Simulation summary

* CaCu5-type SrCu5 (space group P6/mmm, No. 191): r²SCAN + spin-orbit coupling + Boltzmann transport (remark: the same calculation in r2SCAN missed its lab check) ρph along the a axis at 295 K 13.7 μΩ cm, electrical resistivity due to phonon scattering at 295 K, current along c 6.92 μΩ cm, ρph,avg at 295 K (average over directions) 10.3 μΩ cm